DFT results

crystal  space group  system  theory  result
ZrTiO4  P21212  -1.5% biaxial strain in the (010) plane  rigid-ion Morse (force field)  strain-induced change in total energy 7.124 meV/atom; average in-plane stress (σxx + σyy)/2 (tensile > 0) -6.755 GPa
NaLuSe2  R-3m, rhombohedral  -  GGA-PBE  theoretical density 5.886 g cm⁻³; mean distance to the closest neighbouring atom 2.882 Å; cell parameter a 4.069 Å; c-axis lattice parameter 21.00 Å; avg. NN distance at the Se site (6 neighbors) 2.933 Å